Calculated properties

- CHCHCHC adsorbed on Ir(111) precovered with 5.8 O per nm², 1.03 nm² cell: rev-vdW-DF2 minimum bond length from adsorbed-species carbon to surface iridium 1.96 angstrom, d_max(C-C) within the adsorbate 1.45 angstrom, d(C–H) in the adsorbate 1.10 angstrom